DFT results

| compound | space group | theory | result |
|---|---|---|---|
| tetragonal Au4HfSc | P4/mmm | r2SCAN meta-GGA | net magnetic moment μ 0.00 Bohr magnetons per atom |
| tetragonal CdPdAs | I4/mmm | r2SCAN meta-GGA | logarithmic moment ω_log of the Eliashberg spectral function at the r2SCAN level 11.5 meV; r2SCAN product λ⟨ω²⟩ of EPC constant and mean square phonon frequency 71 meV² |